Calculated properties

rhombohedral Ti4SnTe8 (R-3m, #166), Se at the Te position (4-fold site), 1 out of 16 by HSE06 → calculated E_gap (HOMO-LUMO) 0.000 eV
trigonal WMoCuAl9 (P312, #149), Ga at the Al position (site 4 of 4), 1 out of 27 by PBEsol → D(E) averaged from about 0.4 eV below to about 0.4 eV above EF 0.482 states/eV per atom
BaMg2Ga6 (Immm) by PET-OMat-S (machine-learned potential) (remark: without LO-TO splitting) → ω_max(Γ) 288 1/cm
hexagonal chromium disilicide, Bi at the Si position, 1 out of 18 by DD-r2SCANH → calculated widest band gap in the vicinity of the Fermi level 0.201 eV, total spin magnetic moment of the cell 1 μB, highest spin magnetic moment among all atomic sites 0.401 μB; vs experimental value: undoped CrSi2 (P6222): band gap = 0.3 eV (approximate value)
cubic PoSe3 (Im-3m, #229) by PBEsol → D(E) averaged from about 0.2 eV below to about 0.2 eV above EF 0.565 states/eV per atom, avg. Fermi velocity vF 12.84 10⁵ m/s
(010) monoclinic Ba2Pt2In surface (C2/c, #15), 6.2 Å thick layer by r2SCAN+SOC → D(E) averaged from about 0.2 eV below to about 0.2 eV above EF 0.598 states/eV per atom
orthorhombic CaMg2MnSe4 (Fmmm, #69), neutral Mg vacancy, 32-site supercell by LDA (remark: doubtful: the moment doesn't fit the electron count, so bands are partly filled on this k-mesh) → total spin magnetic moment of the cell 1.873 μB, highest spin magnetic moment among all atomic sites 4.551 μB
(100) tetragonal In8Al surface (I4/mmm, #139), 20.3 Å thick layer by r2SCAN → D(E) averaged from about 0.2 eV below to about 0.2 eV above EF 0.447 states/eV per atom
Ca2Mg3Y (P4/mmm), (110) surface, 8.1 Å film by HISS → calculated band-gap energy 0.00 eV
Ni2CoRu3Si4 (P2/m) by MACE-MPA-0 (machine-learned potential) → bulk modulus K 222 GPa
(110) tetragonal CaYS2 surface (P4/mmm, #123), 8.3 Å thick layer by MVS → D(E) averaged from about 0.2 eV below to about 0.2 eV above EF 0.266 states/eV per atom
Zn2VO4 (C2/m) by PBEsol → frequency of the lowest Γ-point optical mode (negative values denote imaginary frequencies) 77.66 1/cm
triclinic Mg2AgPd3Al4 (P1, #1) by AM05 → D(E) averaged from about 0.4 eV below to about 0.4 eV above EF 0.322 states/eV per atom
(101) tetragonal Na4SnSe4 surface (P-42_1c, #114), 10.8 Å thick layer by LDA → valence band maximum below the vacuum level 4.63 eV
(010) monoclinic In3AsS3 surface (Cm, #8), 8.1 Å thick layer by HSE03 (remark: doubtful: it includes the strain energy of another functional's geometry) → surface energy σ 0.35 J m⁻²
RbK5P2 (P3m1) by HISS → effective mass of electrons 0.21 m₀
orthorhombic Sc4Sb3Se (Pmm2, #25), S at the Se position, 1 out of 4 by rMS-RPBEl (remark: doubtful: it includes the strain energy of another functional's geometry) → substitution energy -0.03 eV
Mn7CdO12 (Im-3) by HISS → highest spin magnetic moment among all atomic sites 3.598 μB
rhombohedral Sc3Ge2 (R-3, #148) by optB88-vdW → D(E) averaged from about 0.4 eV below to about 0.4 eV above EF 0.763 states/eV per atom
cubic U4PdPt3Au16 (P-43m, #215) by PBEsol (remark: doubtful: the cell and its end members may not have kept one structure) → energy of mixing ΔE_mix (reference states: UPdAu4 and UPtAu4, both in space group F-43m) -9.958 meV per atom
cubic ZrCoNiSn (F-43m, #216), Fe at the Co position, 1 out of 8 by SevenNet-l3i5 (machine-learned potential) → substitution energy 0.18 eV
HfPtPd2 (I4/mmm), (100) surface, 9.9 Å film by HSE12s (remark: doubtful: it includes the strain energy of another functional's geometry) → surface energy σ 1.95 J m⁻²
tetragonal ordered Hf3In0.5Al0.5 (P4/mmm, #123) by r2SCAN → a-axis lattice constant 4.367 Å, lattice parameter c 8.730 Å
trigonal Sc9Bi3CN2 (P-3m1, #164) by r2SCAN → D(E) averaged from about 0.4 eV below to about 0.4 eV above EF 0.775 states/eV per atom, energy of mixing ΔE_mix (reference states: Sc3BiN and Sc3BiC, both in space group Pm-3m) -2.341 meV per atom
monoclinic HfZr2PtSe8 (P2/m, #10), Te at the Se position (next to 2 Pt and 1 Zr), 1 out of 16 by HSE06+D3(BJ) → calculated widest band gap in the vicinity of the Fermi level 1.097 eV, calculated E_gap (HOMO-LUMO) 1.097 eV
Ti2VSi3 (Amm2), (010) surface, 7.5 Å film by PBEsol → D(E) averaged from about 0.2 eV below to about 0.2 eV above EF 0.725 states/eV per atom
cubic YGaF6 (Fm-3m, #225), Zr at the Y position, 1 out of 8 by r2SCAN → a-axis lattice constant 8.098 Å, ⟨dNN⟩ (dopant site, 6-fold coordination) 2.134 Å, relative variation of the volume per atom -0.485 %
Sr4Ga2SiGeN2 (Pm) by SOGGA11 → maximum phonon frequency at Γ (simulation cell) 600.7 1/cm, energy of mixing ΔE_mix (reference states: Sr2GaGeN and Sr2GaSiN, both in space group P21/m) 0.656 meV per atom
tetragonal TiV (P4/nmm, #129), Zr at the Ti position, 1 out of 16 by HSE03 → D(E) averaged from about 0.4 eV below to about 0.4 eV above EF 1.089 states/eV per atom
cubic Nb2VMo (Fm-3m, #225) by SevenNet-0 (machine-learned potential) → bulk modulus K 203 GPa
hexagonal Ti2Sn (P6_3/mmc, #194), Zn at the Sn position, 1 out of 12 by LDA → D(E) averaged from about 0.4 eV below to about 0.4 eV above EF 1.015 states/eV per atom
hexagonal V2MoB6 (P6/mmm, #191), Mn at the vanadium position, 1 out of 6 by HSEsol → D(E) averaged from about 0.4 eV below to about 0.4 eV above EF 0.286 states/eV per atom, spin polarization around the Fermi energy 1.59 %, total spin magnetic moment of the cell 4.354 μB, highest spin magnetic moment among all atomic sites 3.583 μB